1T-NbS2 [P-3m1], neutral S vacancy, under +1% of biaxial strain in the (0001) plane, 27-atom cell by PBE+D3(BJ) → density of states within about 0.4 eV of the Fermi level 0.434 states/eV per atom
CaF2 [I4/mmm], neutral interstitial H (H_{i}), under +1.5% of biaxial strain in the (001) plane, 24-atom cell, Ca-rich by PBEsol → formation energy 2.47 eV
ordered Mg0.5Zn0.5O [Pmc2_1], (0 1 0) surface plane, 5.6 Å film by r2SCAN → mean distance to the nearest neighbour 1.886 Å, distance between the film's outermost nuclei 3.702 Å, shortest distance between two atoms 1.878 Å
YLuTa2O8 [P2] by r2SCAN (remark: doubtful: it includes the strain energy of another functional's geometry) → formation energy -3.61 eV/atom